When La2MnNi3As4 (lanthanum manganese nickel arsenide) (P-4m2) is calculated with DFT (r2SCAN), the maximum spin moment within an atomic sphere is 3.71 μ_B.

When AgNbWO6 (silver niobium tungsten oxide) (P-31c) is calculated with hybrid DFT (HSE06), the calculated minimum direct energy gap is 3.02 eV, the calculated E_gap with SO coupling is 2.76 eV and the calculated lowest direct bandgap including spin-orbit interaction is 2.96 eV.